harmonic transition-state theory on optB88-vdW//rev-vdW-DF2 run on reaction Ru(cod)(CO)3* → Ru(CO)3* + cod* on Ru(0001) precovered with 7.5 CO per nm², 1.59 nm² cell, cod: 1,5-cyclooctadiene (remark: the same calculation in rev-vdW-DF2 missed its lab check on clean surfaces' barriers; only an estimate, as no saddle converged; may be too fast, as any rise to the separated fragments isn't counted) finished: log10 of the reaction probability per collision from the gas (300 °C, if the layer doesn't block it) = -0.7
harmonic transition-state theory on optB88-vdW//rev-vdW-DF2 run on the reaction MoO2Cl2* → MoO2Cl* + Cl* on Mo(110) precovered with 14.3 Al per nm², 1.12 nm² cell (remark: the same calculation in rev-vdW-DF2 missed its lab check on clean surfaces' barriers; may be too fast, as any rise to the separated fragments isn't counted) finished: log10 of the reaction probability per collision from the gas (300 °C) = 0.0
harmonic transition-state theory on r2SCAN+rVV10//rev-vdW-DF2 run on reaction Ir(hfac)(CO)2* → Ir(CO)2* + hfac* on Ir(211) precovered with 7.7 NH per nm², 1.82 nm² cell, hfac: hexafluoroacetylacetonate (remark: the same calculation in rev-vdW-DF2 missed its lab check on clean surfaces' barriers; the barrier may be far too high, as the path may not begin at the reactant's lowest pose; DFT didn't follow the whole path; may be too fast, as any rise to the separated fragments isn't counted) finished: log10 of the reaction probability per collision from the gas (300 °C, if the layer doesn't block it) = 0.0